Computed values

Sc₆Te₃SeS₂ (010) (C2/m, #12), film 5.8 angstroms in thickness / PET-OMat-S (machine-learned potential) / γ_surf: 0.84 J/m2